Simulation summary

DFT-HSE06 gives rhombohedral Y3MgSc3Se8 (R-3m) a computed bandgap energy of 0.00 eV. DFT-HSE06 predicts that triclinic AuIrF6 (P-1) has a computed bandgap energy of 1.62 eV. DFT-HSE06 predicts that monoclinic C13H13N3O (Pc) has a computed bandgap energy of 3.94 eV. DFT-HSE06 gives monoclinic K2PaV2O7 (C2/m) a computed bandgap energy of 1.03 eV. DFT-HSE06 predicts that orthorhombic HgZnS2 (Pmc2_1) has a computed bandgap energy of 1.60 eV. DFT-HSE06 gives rhombohedral RbKAl2Cl8 (R-3) a computed bandgap energy of 6.93 eV. DFT-HSE06 gives monoclinic Cs2CuPu3O12 (C2/m) a computed bandgap energy of 0.10 eV. DFT-HSE06 gives monoclinic Rb2KPuF6 (C2/m) a computed bandgap energy of 3.40 eV. r2SCAN+rVV10 gives C13H10CrO5S (P-1) a computed bandgap energy of 1.84 eV. When FeSi2 (Cmce) is measured, the band gap is 0.85 eV (orthorhombic β, 298 K, direct). DFT-HSE06 gives orthorhombic iron disilicide (Cmce) a computed bandgap energy of 1.60 eV. DFT-HSE06 gives triclinic Li2Mg2MnFe(PO4)4 (P1) a computed bandgap energy of 3.36 eV. DFT-HSE06 predicts that trigonal KTlTiF6 (P312) has a computed bandgap energy of 5.28 eV.